DFT results

We ran r²SCAN on the (101) face of AsScTe in Pnma, no. 62 and found that its E_surf is 0.52 J m⁻².
When the (010) face of Al3N4Y in Cm, no. 8 is calculated with r²SCAN, the E_surf is 1.22 J m⁻².